Computed values

DFT (PBEsol) predicts that CdZnK2STe2 in Cm, monoclinic (remark: doubtful) has an average electron effective mass of 0.32 m0.
DFT (PBEsol) gives ZnBeHgTe3 in P3m1, trigonal an average electron effective mass of 0.07 m0.